At the r2SCAN level, AgCuHgGeSe4 (No. 40) (uniaxial strain ε = +2.4% along [100]) shows a density of states within about 0.4 eV of the Fermi level of 0.417 states/eV per atom, an energy relative to the unstrained cell of 1.689 meV/atom and a uniaxial stress, positive in tension of 0.971 GPa.
At the rev-vdW-DF2 level, TaNb3N4 (No. 8) shows a density of states within about 0.4 eV of the Fermi level of 0.207 states/eV per atom.
At the revTPSS level, Ti3ZrC3 (No. 63) shows a density of states within about 0.4 eV of the Fermi level of 0.427 states/eV per atom.
According to r²SCAN+rVV10, PtSn2Nb2S10 (P-3m1) (at 6 GPa) has a density of states within about 0.4 eV of the Fermi level of 0.250 states/eV per atom.